According to PET-OMat-S (machine-learned potential), Sr₂Zn₂In₂Cd₃Ga (space group C2, no. 5) has a lowest zone-centre optic mode frequency (negative when imaginary) of 38.89 cm⁻¹.
According to LDA, cadmium bromide (space group P3m1, no. 156) has a lowest zone-centre optic mode frequency (negative when imaginary) of 23.00 cm⁻¹.
At the HSE06 level, anti-CdI2-type Ti2O (space group P-3m1) (+1.5% shear strain between [11-20] and [1-100]) shows a lowest zone-centre optic mode frequency (negative when imaginary) of 177.3 cm⁻¹.
According to r2SCAN, FrK₃Br₄ (space group Cmmm, no. 65) has a lowest zone-centre optic mode frequency (negative when imaginary) of 31.05 cm⁻¹.
At the PET-OMat-S (machine-learned potential) level, MoCo (space group P4/mmm) (+1% biaxial strain in the (001) plane) shows a lowest zone-centre optic mode frequency (negative when imaginary) of 173.5 cm⁻¹.
According to PBEsol, MgYAuGa (space group F4̄3m, no. 216) (uniaxial strain ε = +1% along [110]) has a lowest zone-centre optic mode frequency (negative when imaginary) of 84.72 cm⁻¹.
According to PBEsol, NbAg2Au (space group I4/mmm) has a lowest zone-centre optic mode frequency (negative when imaginary) of 112.9 cm⁻¹.
According to PET-OMAD-S (machine-learned potential), Ga₄PAs₂Sb (space group I4̄, no. 82) has a lowest zone-centre optic mode frequency (negative when imaginary) of 74.73 cm⁻¹, an orientation-averaged phonon thermal conductivity at 300 K of 19.32 W/(m K), a phonon thermal conductivity perpendicular to the c-axis at 300 K of 20.20 W/(m K), a c-axis κ_lat at 300 K of 17.57 W/(m K) and an isotropic average of the lattice thermal conductivity tensor at 300 K in the absence of isotopic disorder of 19.65 W/(m K).
According to MACE-MPA-0 (machine-learned potential), SrCdO2 (space group P3121) has a lowest zone-centre optic mode frequency (negative when imaginary) of 27.57 cm⁻¹.
According to PBEsol, PbGe3Si (space group Imm2) (-1.5% uniaxial strain along [010]) has a lowest zone-centre optic mode frequency (negative when imaginary) of 28.58 cm⁻¹.
At the HISS level, TaNi (space group P4/nmm, no. 129) shows a lowest zone-centre optic mode frequency (negative when imaginary) of 150.8 cm⁻¹.
At the LDA level, MgP₂ (space group I4₁22, no. 98) shows a lowest zone-centre optic mode frequency (negative when imaginary) of 125.8 cm⁻¹.
At the PBEsol level, SrBePH (space group P3m1, no. 156) shows a lowest zone-centre optic mode frequency (negative when imaginary) of 195.2 cm⁻¹.
At the PBEsol level, Nb₆WAl (space group Cmmm, no. 65) shows a lowest zone-centre optic mode frequency (negative when imaginary) of 121.2 cm⁻¹, an electron-phonon coupling strength λ of 0.475 and an electron MFP at 300 K of 4.482 nm.
At the PBEsol level, Rb₄AlGa₃Si₂Ge₂ (space group Imm2, no. 44) (+2.4% [001] uniaxial strain, lateral dimensions fixed) shows a lowest zone-centre optic mode frequency (negative when imaginary) of 43.69 cm⁻¹.
At the PBEsol level, MgZnO₂ (space group P4/mmm, no. 123) (at p = 5 GPa) shows a lowest zone-centre optic mode frequency (negative when imaginary) of 187.9 cm⁻¹, an orientation-averaged phonon thermal conductivity at 300 K of 23.76 W/(m K), a phonon thermal conductivity perpendicular to the c-axis at 300 K of 23.84 W/(m K), a c-axis κ_lat at 300 K of 23.60 W/(m K) and an isotropic average of the lattice thermal conductivity tensor at 300 K in the absence of isotopic disorder of 24.54 W/(m K).
At the MACE-MPA-0 (machine-learned potential) level, Ti₄W₃Al (space group Pmmm, no. 47) shows a lowest zone-centre optic mode frequency (negative when imaginary) of 69.10 cm⁻¹.
At the HSE06 level, Ba₂RhPd (space group R3m, no. 160) (uniaxial strain ε = +2.25% along [11̄00]) shows a lowest zone-centre optic mode frequency (negative when imaginary) of 45.64 cm⁻¹.
At the PET-OMat-S (machine-learned potential) level, iron palladium (space group I4₁/amd, no. 141) ((001) plane strained biaxially by +1%, remaining dimensions unchanged) shows a lowest zone-centre optic mode frequency (negative when imaginary) of 146.8 cm⁻¹.
At the PET-OMAD-S (machine-learned potential) level, HfCuGa (space group Immm, no. 71) shows a lowest zone-centre optic mode frequency (negative when imaginary) of -48.44 cm⁻¹.
According to r2SCAN, NaAg₃ZrSe₄ (space group P4̄3m, no. 215) ((111) plane strained biaxially by +2%, remaining dimensions unchanged) has a lowest zone-centre optic mode frequency (negative when imaginary) of 36.79 cm⁻¹, an average ε∞ of 5.071 and a polarization-averaged long-wavelength refractive index of 2.252.
According to CAM-B3LYP, Pb2LaTaO6 (space group R-3) has a lowest zone-centre optic mode frequency (negative when imaginary) of 17.71 cm⁻¹.
At the HSE12s level, wolframite indium tantalate (space group P2/c, no. 13) (biaxial ε∥ = -0.5%, (001) plane) shows a lowest zone-centre optic mode frequency (negative when imaginary) of 114.9 cm⁻¹.
At the LDA level, CdZnSi₂SbP₃ (space group P1, no. 1) shows a lowest zone-centre optic mode frequency (negative when imaginary) of 67.84 cm⁻¹.
At the r2SCAN level, LaRhP (space group I41md) (-2.4% uniaxial strain along [110], other dimensions held) shows a lowest zone-centre optic mode frequency (negative when imaginary) of 87.12 cm⁻¹.
According to r2SCAN, CsLiMnTe₂ (space group I4̄m2, no. 119) (biaxial ε∥ = -0.8%, (001) plane) (remark: not the ground state) has a lowest zone-centre optic mode frequency (negative when imaginary) of 50.94 cm⁻¹.
At the r2SCAN level, LaAlB2O6 (space group R-3) shows a lowest zone-centre optic mode frequency (negative when imaginary) of 109.1 cm⁻¹, an average ε∞ of 3.265, a polarization-averaged long-wavelength refractive index of 1.807 and an optical birefringence (extraordinary minus ordinary) of -0.079.
According to WC, TiGe₂O₆ (space group P3̄1m, no. 162) has a lowest zone-centre optic mode frequency (negative when imaginary) of 144.1 cm⁻¹.
According to LDA, BiGaO₃ (space group Cm, no. 8) (remark: doubtful) has a lowest zone-centre optic mode frequency (negative when imaginary) of 75.60 cm⁻¹.
At the PBEsol level, Pb₅C₄Ge (space group I4̄m2, no. 119) shows a lowest zone-centre optic mode frequency (negative when imaginary) of 27.61 cm⁻¹.
According to Hartree-Fock, CuZn₂GaTe₄ (space group I4̄2m, no. 121) (biaxial ε∥ = -0.8%, (100) plane) has a lowest zone-centre optic mode frequency (negative when imaginary) of 59.25 cm⁻¹.
At the r2SCAN level, chalcopyrite copper aluminum diselenide (space group I4̄2d, no. 122) shows a lowest zone-centre optic mode frequency (negative when imaginary) of 64.55 cm⁻¹, an average ε∞ of 6.955 and a polarization-averaged long-wavelength refractive index of 2.637. Experiment gives CuAlSe2 (I-42d) an electronic permittivity of 6.3 (298 K, from refractive index squared) and a refractive index of 2.6 (chalcopyrite).